Calculations on the aqueous cleavage of the B-O bond of B(OH)2-OPO(OH)2 (a cluster model of borophosphosilicate glass) by HF2⁻ (plus 3 explicit H2O, etchant conc. 1 M, proceeding associatively) with ωB97M-V/C-PCM//B3LYP-D4 (remark: this method missed its lab check) yield a G(reactant complex) − G(separated reactants) at 25 °C of -30.3 kJ mol⁻¹, a relative Gibbs energy of TS1 (B-F bond forming and H transfer, 25 °C, separated reactants taken as zero) of 5.4 kJ mol⁻¹, a relative Gibbs energy of the intermediate adduct (25 °C, separated reactants taken as zero) of -22.7 kJ mol⁻¹, a Gibbs energy of the B–O cleavage transition state (TS2) at 25 °C measured from the reactants at infinite separation of -16.4 kJ mol⁻¹ and a Gibbs free energy change from the separated reactants to the product complex at 25 °C of -37.8 kJ mol⁻¹. Calculations on the aqueous oxidation of the Ge-Si bond of Ge(SiH3)(OH)2-SiH3 (a cluster model of SiGe) by H2O2 with HCl (3 further explicit waters, etchant at 1 mol/L, its parts already together, multistep oxidation) with LC-ωPBE-D3(BJ)/SMD//B3LYP-D4 (remark: this method missed its lab check) yield a G(reactant complex) − G(separated reactants) at 25 °C of -0.4 kJ mol⁻¹, a Gibbs energy of the first transition state relative to the separated reactants (Si-O forms, Ge-Si breaks and 2 H transfers, 25 °C) of 93.5 kJ/mol, a free-energy change at 25 °C from the separated reactants to the intermediate with the bond broken and the site left vacant of 32.1 kJ mol⁻¹, a Gibbs energy of the second transition state relative to the separated reactants (Ge-O forms, O-O breaks and 2 H transfers, 25 °C) of 112.2 kJ/mol and a Gibbs free energy change from the separated reactants to the product complex at 25 °C of -440.9 kJ mol⁻¹. Calculations on rupture of the silicon–oxygen bond of the low-k organosilicate model compound Si(OSiH3)(CH3)2-OSiH3 by the F⁻ anion in an aqueous medium (3 more waters included explicitly, 1 mol dm⁻³ etchant, proceeds directly with no adduct) with ωB97M-V/C-PCM//B3LYP-D4 (remark: this method missed its lab check) yield a G(reactant complex) − G(separated reactants) at 25 °C of 46.2 kJ mol⁻¹, a transition-state free energy relative to infinitely separated reactants at 25 °C (Si–F bond forms as Si–O bond breaks) of 131.3 kJ mol⁻¹ and a Gibbs free energy change from the separated reactants to the product complex at 25 °C of 64.6 kJ mol⁻¹. With LC-ωPBE-D3(BJ)/SMD//B3LYP-D4, we obtain for SiO2 etching in water (cluster SiF3-OSi(OH)3, Si-O bond broken by 2 HF) (extra explicit H2O: 3, etchant: 1 mol/L, preassociated, mechanism: associative) (remark: this method missed its lab check) a G(reactant complex) − G(separated reactants) at 25 °C of 22.7 kJ mol⁻¹, a relative Gibbs energy of TS1 (Si-F bond forming and H transfer, 25 °C, separated reactants taken as zero) of 40.6 kJ mol⁻¹, a G_rel of the 1st intermediate (adduct, T = 25 °C, referenced to separated reactants) of 1.4 kJ mol⁻¹, a Gibbs free energy of TS2 (Si–F bond formation with H transfer) relative to the separated reactants at 25 °C of 38.2 kJ mol⁻¹, a Gibbs free energy change from the separated reactants to the second intermediate, an adduct, at 25 °C of 7.5 kJ mol⁻¹ and a ΔG‡ for H transfer via TS3 measured from the separated reactants at 25 °C of 12.4 kJ mol⁻¹. Calculations on the reaction of the OH⁻ anion with In(OH)2(H2O)–OIn(OH)2(H2O) (model compound for In2O3) that cleaves the In–O linkage in water (hydrolysis in 1 M etchant with 3 extra explicit solvent waters) with ωB97M-V/C-PCM//B3LYP-D4 (remark: this method missed its lab check; includes the metal's uptake of water; the metal may hold too few waters; forms with a further bridge, which can be much lower, were left out) yield a G(reactant complex) − G(separated reactants) at 25 °C of -94.8 kJ mol⁻¹, a Gibbs free energy of activation for In–O bond cleavage at 25 °C relative to the separated reactants of -69.0 kJ mol⁻¹ and a Gibbs free energy change from the separated reactants to the product complex at 25 °C of -69.5 kJ mol⁻¹. Calculations on the aqueous reaction of H3PO4 with Si(OH)3–NHSiH3 (a molecular model of silicon nitride) to cleave the Si–N linkage (plus 3 explicit H2O, etchant conc. 1 M, proceeding associatively) with ωB97M-V/C-PCM//B3LYP-D4 (remark: this method missed its lab check) yield a G(reactant complex) − G(separated reactants) at 25 °C of 23.8 kJ mol⁻¹, a relative Gibbs energy of TS1 (Si-O formation, 25 °C, separated reactants taken as zero) of 39.8 kJ mol⁻¹, a relative Gibbs energy of the intermediate adduct (25 °C, separated reactants taken as zero) of 1.1 kJ mol⁻¹, a Gibbs energy of the Si–N cleavage transition state (TS2) at 25 °C measured from the reactants at infinite separation of 11.5 kJ mol⁻¹ and a Gibbs free energy change from the separated reactants to the product complex at 25 °C of -36.4 kJ mol⁻¹. Calculations on the aqueous oxidation of the Si-Ge bond of Si(GeH3)2(OH)-GeH3 (a cluster model of SiGe) by HO2⁻ (3 further explicit waters, etchant at 1 mol/L, multistep oxidation) with r2SCAN-D4/SMD//B3LYP-D4 (remark: this method missed its lab check) yield a G(reactant complex) − G(separated reactants) at 25 °C of -21.1 kJ mol⁻¹, a relative Gibbs energy of TS1 (Si-O formation, 25 °C, separated reactants taken as zero) of 21.2 kJ mol⁻¹, a relative Gibbs energy of the intermediate adduct (25 °C, separated reactants taken as zero) of -4.0 kJ mol⁻¹, a free energy of the second transition state (formation of the Ge-O bond, cleavage of the Si-Ge and O-O bonds and hydrogen transfer) with respect to the isolated reactants at 25 °C of -17.7 kJ mol⁻¹ and a Gibbs free energy change from the separated reactants to the product complex at 25 °C of -443.8 kJ mol⁻¹. With r2SCAN-D4/SMD//B3LYP-D4, we obtain for the aqueous cleavage of the Si-N bond of Si(OH)3-NHSiH3 (a cluster model of silicon nitride) by F⁻ (no further explicit waters, etchant at 1 mol/L, associative path) (remark: this method missed its lab check; with so few waters the separated reactants lie too high, so the etchant seems too reactive) a G(reactant complex) − G(separated reactants) at 25 °C of -47.2 kJ mol⁻¹, a relative Gibbs energy of TS1 (Si-F formation, 25 °C, separated reactants taken as zero) of -23.6 kJ mol⁻¹, a relative Gibbs energy of the intermediate adduct (25 °C, separated reactants taken as zero) of -55.3 kJ mol⁻¹, a G(TS2) − G(separated reactants) for Si–N bond breaking with H transfer at 25 °C of 15.8 kJ mol⁻¹ and a Gibbs free energy change from the separated reactants to the product complex at 25 °C of -63.5 kJ mol⁻¹. Calculations on the aqueous cleavage of the Si-N bond of Si(NH2)3-N(SiH3)2 (a cluster model of silicon nitride) by HCl (3 further explicit waters, etchant at 1 mol/L, its parts already together, direct path with no adduct) with r2SCAN-D4/SMD//B3LYP-D4 (remark: this method missed its lab check) yield a G(reactant complex) − G(separated reactants) at 25 °C of -24.6 kJ mol⁻¹, a transition-state free energy relative to infinitely separated reactants at 25 °C (Si–Cl bond forms as Si–N bond breaks) of 64.7 kJ mol⁻¹ and a Gibbs free energy change from the separated reactants to the product complex at 25 °C of -36.8 kJ mol⁻¹. Calculations on In–As bond scission in In(OH)2(H2O)-AsH2, a molecular model of InAs, via acidic hydrolysis with H3O⁺ in water (hydrolysis in 1 M etchant with 3 extra explicit solvent waters) with DLPNO-CCSD(T)/CBS//B3LYP-D4 plus ωB97M-V/SMD solvation (remark: this method missed its lab check; includes the metal's uptake of water; the metal may hold too few waters) yield a G(reactant complex) − G(separated reactants) at 25 °C of -34.2 kJ mol⁻¹, a Gibbs energy of the first transition state relative to the separated reactants (3 H transfers, 25 °C) of 75.8 kJ/mol, a G_rel of the intermediate (bond retained, no new ligand but H₂O on the metal, T = 25 °C, isolated reactants as zero) of 16.6 kJ mol⁻¹, a Gibbs energy of the In–As cleavage transition state (TS2) at 25 °C measured from the reactants at infinite separation of 28.9 kJ mol⁻¹ and a Gibbs free energy change from the separated reactants to the product complex at 25 °C of 18.4 kJ mol⁻¹. With r2SCAN-D4/SMD//B3LYP-D4, we obtain for aqueous-phase scission of the germanium–silicon bond in GeH(GeH3)(SiH3)-SiH3 (a molecular model for SiGe) by HF (3 more waters included explicitly, 1 mol dm⁻³ etchant, proceeds directly with no adduct) (remark: this method missed its lab check) a G(reactant complex) − G(separated reactants) at 25 °C of 29.6 kJ mol⁻¹, a free-energy barrier from the separated reactants at 25 °C for forming Ge–F and breaking Ge–Si with 3 H transfers of 175.3 kJ mol⁻¹ and a Gibbs free energy change from the separated reactants to the product complex at 25 °C of 43.6 kJ mol⁻¹. Calculations on the aqueous cleavage of the Sn-O bond of Sn(CH3)(OH)2-OSn(OH)2CH3 (a cluster model of a tin-oxo resist) by HF2⁻ with NH4⁺ (microsolvated by 3 additional H2O, c(preassociated etchant) = 1 mol/L, entering ligand first adds to the metal center) with ωB97M-V/SMD//B3LYP-D4 (remark: this method missed its lab check; includes the metal's uptake of water; the metal may hold too few waters; forms with a further bridge, which can be much lower, were left out) yield a G(reactant complex) − G(separated reactants) at 25 °C of 0.1 kJ mol⁻¹, a relative Gibbs energy of TS1 (Sn-F formation, 25 °C, separated reactants taken as zero) of 4.4 kJ mol⁻¹, a relative free energy ΔG of IM1 at 25 °C (bond still intact, new ligand other than water at the metal centre, separated reactants taken as zero) of -38.1 kJ mol⁻¹, a Gibbs free energy of TS2 (Sn–F bond formation) relative to the separated reactants at 25 °C of 2.4 kJ mol⁻¹, a Gibbs free energy of the second intermediate (bond intact, new non-water ligand on the metal) relative to the separated reactants at 25 °C of -34.8 kJ mol⁻¹ and a free energy at 25 °C of the third activated complex (2 hydrogen transfers) with the separated reactants taken as zero of -8.2 kJ mol⁻¹. Calculations on the aqueous cleavage of the Si-H bond of Si(BH3⁻)(SiH3)(OH)-H (a cluster model of silicon with boron) by F⁻ (plus 3 explicit H2O, etchant conc. 1 M, proceeding associatively) with ωB97M-V/C-PCM//B3LYP-D4 (remark: this method missed its lab check; continuum solvation is poor at so high a charge) yield a G(reactant complex) − G(separated reactants) at 25 °C of 27.7 kJ mol⁻¹, a relative Gibbs energy of TS1 (Si-F formation, 25 °C, separated reactants taken as zero) of 108.4 kJ mol⁻¹, a relative Gibbs energy of the intermediate adduct (25 °C, separated reactants taken as zero) of 94.8 kJ mol⁻¹, a ΔG(TS2) vs. separated reactants (Si-H breaks, 2 H transfers, 25 °C) of 97.5 kJ mol⁻¹ and a Gibbs free energy change from the separated reactants to the product complex at 25 °C of -29.7 kJ mol⁻¹. Calculations on the reaction of the OH⁻ anion with Si(CH3)3–NHSiH3 (model compound for SiCN) that cleaves the Si–N linkage in water (plus 3 explicit H2O, etchant conc. 1 M, proceeding associatively) with r2SCAN-D4/SMD//B3LYP-D4 (remark: this method missed its lab check) yield a G(reactant complex) − G(separated reactants) at 25 °C of 23.5 kJ mol⁻¹, a relative Gibbs energy of TS1 (Si-O formation, 25 °C, separated reactants taken as zero) of 82.5 kJ mol⁻¹, a relative Gibbs energy of the intermediate adduct (25 °C, separated reactants taken as zero) of 78.2 kJ mol⁻¹, a G(TS2) − G(separated reactants) for Si–N bond breaking with H transfer at 25 °C of 86.1 kJ mol⁻¹ and a Gibbs free energy change from the separated reactants to the product complex at 25 °C of -17.8 kJ mol⁻¹. With r2SCAN-D4/SMD//B3LYP-D4, we obtain for the splitting of Ge(OH)2F-OSiH3 (model cluster for the oxide of SiGe) at its Ge–O bond with HF2⁻ as the etchant in aqueous medium (plus 3 explicit H2O, etchant conc. 1 M, proceeding associatively) (remark: this method missed its lab check) a G(reactant complex) − G(separated reactants) at 25 °C of -0.4 kJ mol⁻¹, a relative Gibbs energy of TS1 (Ge-F formation, 25 °C, separated reactants taken as zero) of 6.1 kJ mol⁻¹, a G_rel of the 1st intermediate (adduct, T = 25 °C, referenced to separated reactants) of -28.5 kJ mol⁻¹, a Gibbs free energy of TS2 (Ge–F bond formation with H transfer) relative to the separated reactants at 25 °C of -1.1 kJ mol⁻¹, a Gibbs free energy change from the separated reactants to the second intermediate, an adduct, at 25 °C of -18.4 kJ mol⁻¹ and a Gibbs energy ΔG at 25 °C of the third intermediate (an adduct) referenced to infinitely separated reactants of -22.9 kJ mol⁻¹. Calculations on Si–O bond scission in aqueous Si(OH)F2-OSiH3, a molecular model of SiO2, by H2O with the aid of H3PO4 (plus 3 explicit H2O, etchant conc. 1 M, proceeding associatively) with ωB97M-V/SMD//B3LYP-D4 (remark: this method missed its lab check) yield a G(reactant complex) − G(separated reactants) at 25 °C of 12.6 kJ mol⁻¹, a relative Gibbs energy of TS1 (Si-O formation, 25 °C, separated reactants taken as zero) of 38.6 kJ mol⁻¹, a G_rel of the 1st intermediate (adduct, T = 25 °C, referenced to separated reactants) of 33.8 kJ mol⁻¹, a ΔG‡(TS2, H transfer) measured from the separated reactants at 25 °C of 40.6 kJ mol⁻¹, a Gibbs free energy change from the separated reactants to the second intermediate, an adduct, at 25 °C of 39.3 kJ mol⁻¹ and a Gibbs energy ΔG at 25 °C of the third intermediate (an adduct) referenced to infinitely separated reactants of 40.1 kJ mol⁻¹. Calculations on aqueous Ge–Ge hydrolysis of the germanium model cluster GeH2(OH)–GeH3 (model with 3 extra explicit waters, reacting directly in pure water without forming an adduct) with r2SCAN-D4/SMD//B3LYP-D4 (remark: this method missed its lab check) yield a G(reactant complex) − G(separated reactants) at 25 °C of 13.3 kJ mol⁻¹, a free energy of the first transition state (Ge–O bond formation, Ge–Ge bond breaking and hydrogen transfer) with respect to the isolated reactants at 25 °C of 137.9 kJ mol⁻¹, a Gibbs free energy of the intermediate (bond cleaved, new group on the central atom) relative to the separated reactants at 25 °C of 121.7 kJ mol⁻¹ and a Gibbs free energy change from the separated reactants to the product complex at 25 °C of 11.1 kJ mol⁻¹. Calculations on the Si etch reaction in which HF2⁻(aq) accompanied by NH4⁺(aq) cleaves the Si-Si bond of the model cluster Si(SiH3)2(OH)-SiH3 (extra explicit H2O: 3, etchant: 1 mol/L, preassociated, mechanism: associative) with r2SCAN-D4/SMD//B3LYP-D4 (remark: this method missed its lab check) yield a G(reactant complex) − G(separated reactants) at 25 °C of 21.3 kJ mol⁻¹, a relative Gibbs energy of TS1 (Si-F formation, 25 °C, separated reactants taken as zero) of 63.0 kJ mol⁻¹, a relative Gibbs energy of the intermediate adduct (25 °C, separated reactants taken as zero) of 39.4 kJ mol⁻¹, a Gibbs free energy of TS2 (Si–Si cleavage and H transfer) relative to the separated reactants at 25 °C of 91.1 kJ mol⁻¹ and a Gibbs free energy change from the separated reactants to the product complex at 25 °C of -66.6 kJ mol⁻¹. With LC-ωPBE-D3(BJ)/SMD//B3LYP-D4, we obtain for the splitting of Ge(OH)3-OSiH3 (model cluster for the oxide of SiGe) at its Ge–O bond with H2PO4⁻ as the etchant in aqueous medium (plus 3 explicit H2O, etchant conc. 1 M, proceeding associatively) (remark: this method missed its lab check) a G(reactant complex) − G(separated reactants) at 25 °C of 7.6 kJ mol⁻¹, a relative Gibbs energy of TS1 (Ge-O formation, 25 °C, separated reactants taken as zero) of 25.4 kJ mol⁻¹, a relative Gibbs energy of the intermediate adduct (25 °C, separated reactants taken as zero) of 12.4 kJ mol⁻¹, a G(TS2) − G(separated reactants) for Ge–O bond breaking with H transfer at 25 °C of 30.2 kJ mol⁻¹ and a Gibbs free energy change from the separated reactants to the product complex at 25 °C of 10.2 kJ mol⁻¹. With ωB97M-V/SMD//B3LYP-D4, we obtain for the aqueous cleavage of the Ga-P bond of Ga(OH)2(H2O)-PH2 (a cluster model of GaP) by acid hydrolysis with H3O⁺ (1 further explicit water, etchant at 1 mol/L, hydrolysis) (remark: this method missed its lab check; includes the metal's uptake of water; the metal may hold too few waters; with so few waters the separated reactants lie too high, so the etchant seems too reactive) a G(reactant complex) − G(separated reactants) at 25 °C of -24.6 kJ mol⁻¹, a ΔG(TS1) vs. separated reactants (H transfer, 25 °C) of 41.9 kJ mol⁻¹, a G_rel of the intermediate (bond retained, no new ligand but H₂O on the metal, T = 25 °C, isolated reactants as zero) of -6.2 kJ mol⁻¹ and a Gibbs free energy change from the separated reactants to the product complex at 25 °C of -11.1 kJ mol⁻¹. With PBE0-D3(BJ)/SMD//B3LYP-D4, we obtain for the wet-etch step in which HF in water breaks the Si-C bond of the SiC or SiCO model cluster Si(OH)3-CH2SiH3 (dissociative reaction path, 1 M etchant, 4 added explicit waters) (remark: this method missed its lab check) a G(reactant complex) − G(separated reactants) at 25 °C of 13.5 kJ mol⁻¹, a Gibbs energy of the first transition state relative to the separated reactants (Si-C breaks and 2 H transfers, 25 °C) of 152.2 kJ/mol, a free-energy change at 25 °C from the separated reactants to the intermediate with the bond broken and the site left vacant of 113.5 kJ mol⁻¹, a G(TS2) − G(separated reactants) at 25 °C (TS2: Si–F formation + 2 H transfers) of 140.7 kJ mol⁻¹ and a Gibbs free energy change from the separated reactants to the product complex at 25 °C of -73.6 kJ mol⁻¹. Calculations on the attack of an F⁻ ion on GeH(GeH3)2–H (a cluster mimicking germanium) with Ge–H bond cleavage under aqueous conditions (4 more waters included explicitly, 1 mol dm⁻³ etchant, proceeds directly with no adduct) with ωB97M-V/C-PCM//B3LYP-D4 (remark: this method missed its lab check) yield a G(reactant complex) − G(separated reactants) at 25 °C of 44.2 kJ mol⁻¹, a Gibbs energy of activation Δ‡G from separated reactants (germanium–fluorine bond formation, germanium–hydrogen bond cleavage and hydrogen transfer, T = 25 °C) of 169.5 kJ mol⁻¹ and a Gibbs free energy change from the separated reactants to the product complex at 25 °C of 43.6 kJ mol⁻¹. Calculations on the aqueous oxidation of the Ge-H bond of Ge(SiH3)2F-H (a cluster model of SiGe) by peracetic acid (3 further explicit waters, etchant at 1 mol/L, multistep oxidation) with LC-ωPBE-D3(BJ)/SMD//B3LYP-D4 (remark: this method missed its lab check) yield a G(reactant complex) − G(separated reactants) at 25 °C of 19.6 kJ mol⁻¹, a relative Gibbs energy of the intermediate adduct (25 °C, separated reactants taken as zero) of 20.8 kJ mol⁻¹, a Gibbs energy of the second transition state relative to the separated reactants (Ge-O forms, H-O forms, Ge-H breaks and O-O breaks, 25 °C) of 148.8 kJ/mol and a Gibbs free energy change from the separated reactants to the product complex at 25 °C of -371.9 kJ mol⁻¹. Calculations on Al–Sb bond oxidation in Al(OH)2(H2O)-SbH2 (AlSb cluster model) by aqueous Br2 (single-step oxidation in 1 M etchant, 3 extra water molecules treated explicitly) with ωB97M-V/SMD//B3LYP-D4 (remark: this method missed its lab check; includes the metal's uptake of water; the metal may hold too few waters) yield a G(reactant complex) − G(separated reactants) at 25 °C of 6.2 kJ mol⁻¹, a Gibbs energy of the transition state relative to the separated reactants (Sb-Br forms, Al-Sb breaks and Br-Br breaks, 25 °C) of 28.7 kJ/mol and a Gibbs free energy change from the separated reactants to the product complex at 25 °C of -331.1 kJ mol⁻¹. With ωB97M-V/C-PCM//B3LYP-D4, we obtain for the aqueous reaction of HF with Si(NH2)F2–N(SiH3)2 (a molecular model of silicon nitride) to cleave the Si–N linkage (plus 3 explicit H2O, etchant conc. 1 M, proceeding associatively) (remark: this method missed its lab check) a G(reactant complex) − G(separated reactants) at 25 °C of 32.6 kJ mol⁻¹, a relative Gibbs free energy of TS1 (Si-F bond forming and 4 H transfers, 25 °C, separated reactants set to zero) of 42.1 kJ mol⁻¹, a G_rel of the 1st intermediate (adduct, T = 25 °C, referenced to separated reactants) of -27.0 kJ mol⁻¹, a Gibbs free energy of TS2 (Si–O bond formation) relative to the separated reactants at 25 °C of -23.3 kJ mol⁻¹, a Gibbs free energy change from the separated reactants to the second intermediate, an adduct, at 25 °C of -41.6 kJ mol⁻¹ and a free energy at 25 °C of the third activated complex (3 hydrogen transfers) with the separated reactants taken as zero of -2.5 kJ mol⁻¹. Calculations on the aqueous cleavage of the Ge-F bond of [GeF5-F]²⁻ by water (helped by HF) (dissociative reaction path, 1 M etchant, 3 added explicit waters) with r2SCAN-D4/SMD//B3LYP-D4 (remark: this method missed its lab check; continuum solvation is poor at so high a charge) yield a G(reactant complex) − G(separated reactants) at 25 °C of 2.0 kJ mol⁻¹, a Gibbs energy of the first transition state relative to the separated reactants (Ge-F breaks and H transfer, 25 °C) of 76.9 kJ/mol, a free-energy change at 25 °C from the separated reactants to the intermediate with the bond broken and the site left vacant of 70.5 kJ mol⁻¹ and a Gibbs free energy change from the separated reactants to the product complex at 25 °C of 15.7 kJ mol⁻¹. Calculations on HF2⁻-induced Ge–Ge cleavage of Ge(GeH3)F2-GeH3 in water (cluster model for Ge) (plus 3 explicit H2O, etchant conc. 1 M, proceeding associatively) with r2SCAN-D4/SMD//B3LYP-D4 (remark: this method missed its lab check) yield a G(reactant complex) − G(separated reactants) at 25 °C of 16.7 kJ mol⁻¹, a G_rel of the 1st intermediate (adduct, T = 25 °C, referenced to separated reactants) of 9.8 kJ mol⁻¹, a G_rel of intermediate 2 after bond scission and attachment of a new group to the center (25 °C, reference: separated reactants) of 103.6 kJ mol⁻¹, a free energy at 25 °C of the third activated complex (2 hydrogen transfers) with the separated reactants taken as zero of 101.3 kJ mol⁻¹ and a Gibbs free energy change from the separated reactants to the product complex at 25 °C of -9.3 kJ mol⁻¹. Calculations on the aqueous cleavage of the Si-N bond of Si(NH2)3-N(SiH3)2 (a cluster model of silicon nitride) by HF2⁻ (3 further explicit waters, etchant at 1 mol/L, associative path) with LC-ωPBE-D3(BJ)/SMD//B3LYP-D4 (remark: this method missed its lab check) yield a G(reactant complex) − G(separated reactants) at 25 °C of 21.2 kJ mol⁻¹, a relative Gibbs energy of TS1 (Si-F formation, 25 °C, separated reactants taken as zero) of 39.6 kJ mol⁻¹, a relative Gibbs energy of the intermediate adduct (25 °C, separated reactants taken as zero) of -7.6 kJ mol⁻¹, a G(TS2) − G(separated reactants) for Si–N bond breaking with H transfer at 25 °C of 85.8 kJ mol⁻¹ and a Gibbs free energy change from the separated reactants to the product complex at 25 °C of -18.2 kJ mol⁻¹. With r2SCAN-D4/SMD//B3LYP-D4, we obtain for the aqueous cleavage of the Si-O bond of Si(OSi(OH)3)2(OH)-OSi(OH)3 (a cluster model of SiO2) by HF2⁻ (plus 3 explicit H2O, etchant conc. 1 M, proceeding associatively) (remark: this method missed its lab check) a G(reactant complex) − G(separated reactants) at 25 °C of -21.1 kJ mol⁻¹, a relative Gibbs energy of TS1 (Si-F bond forming and H transfer, 25 °C, separated reactants taken as zero) of 30.0 kJ mol⁻¹, a relative Gibbs energy of the intermediate adduct (25 °C, separated reactants taken as zero) of 16.9 kJ mol⁻¹, a G(TS2) − G(separated reactants) for Si–O bond breaking with H transfer at 25 °C of 20.6 kJ mol⁻¹ and a Gibbs free energy change from the separated reactants to the product complex at 25 °C of -12.8 kJ mol⁻¹. With PBE0-D3(BJ)/SMD//B3LYP-D4, we obtain for aqueous-phase scission by H3PO4 of the In–O linkage in the [In(OH)3–OSi(OH)3]⁻ cluster representing a silicate of indium (extra explicit waters: 3, etchant: 1 M, path: new group binds to the metal first) (remark: this method missed its lab check; includes the metal's uptake of water; the metal may hold too few waters; forms with a further bridge, which can be much lower, were left out) a G(reactant complex) − G(separated reactants) at 25 °C of -56.2 kJ mol⁻¹, a relative free energy ΔG of IM1 at 25 °C (bond still intact, new ligand other than water at the metal centre, separated reactants taken as zero) of -63.9 kJ mol⁻¹, a ΔG‡(TS2, H transfer) measured from the separated reactants at 25 °C of -57.0 kJ mol⁻¹, a Gibbs free energy of the second intermediate (bond intact, new non-water ligand on the metal) relative to the separated reactants at 25 °C of -53.5 kJ mol⁻¹, a Gibbs free energy of TS3 (In-O bond cleavage) relative to the separated reactants at 25 °C of -33.9 kJ mol⁻¹ and a Gibbs free energy change from the separated reactants to the product complex at 25 °C of -48.8 kJ mol⁻¹. Calculations on the aqueous oxidation of the Si-H bond of Si(SiH3)(NH2)(OH)-H (a cluster model of silicon with nitrogen) by peracetic acid (stepwise oxidative pathway, 1 M etchant, 3 added explicit waters) with r2SCAN-D4/SMD//B3LYP-D4 (remark: this method missed its lab check) yield a G(reactant complex) − G(separated reactants) at 25 °C of 17.3 kJ mol⁻¹, a relative Gibbs energy of TS1 (Si-O formation, 25 °C, separated reactants taken as zero) of 28.2 kJ mol⁻¹, a relative Gibbs energy of the intermediate adduct (25 °C, separated reactants taken as zero) of -15.6 kJ mol⁻¹, a ΔG(TS2) vs. separated reactants (H–O forming, Si–H and O–O breaking, 25 °C) of -6.9 kJ mol⁻¹ and a Gibbs free energy change from the separated reactants to the product complex at 25 °C of -454.4 kJ mol⁻¹. Calculations on the aqueous cleavage of the Si-O bond of C6H18O3Si3 (SMILES C[Si]1(C)O[Si](C)(C)[O:2][Si:1](C)(C)O1, between its mapped atoms) by acid hydrolysis with H3O⁺ (plus 3 explicit H2O, etchant conc. 1 M, proceeding associatively) with ωB97M-V/C-PCM//B3LYP-D4 (remark: this method missed its lab check; probably too high, as the hydronium must stay beside the bond) yield a G(reactant complex) − G(separated reactants) at 25 °C of 42.4 kJ mol⁻¹, a relative Gibbs energy of TS1 (Si-O bond forming and H transfer, 25 °C, separated reactants taken as zero) of 91.9 kJ mol⁻¹, a G_rel of the 1st intermediate (adduct, T = 25 °C, referenced to separated reactants) of 86.2 kJ mol⁻¹, a Gibbs free energy change from the separated reactants to the second intermediate, an adduct, at 25 °C of 85.2 kJ mol⁻¹, a G(TS2) − G(separated reactants) for Si–O bond breaking with H transfer at 25 °C of 87.1 kJ mol⁻¹ and a Gibbs free energy change from the separated reactants to the product complex at 25 °C of 52.8 kJ mol⁻¹.